DFT (PBEsol) run on Co3PtAl4 [R3] finished: volume = 12.5 Å³/atom
DFT (PBEsol) run on cubic Ta3In [Pm-3n] finished: volume = 18.2 Å³/atom
OFR2 run on orthorhombic BeZn3Se2S2 [Cmm2] finished: volume = 19.4 Å³/atom
r2SCAN meta-GGA run on tetragonal AgLiCdSiSe4 [I-4] finished: volume = 24.7 Å³/atom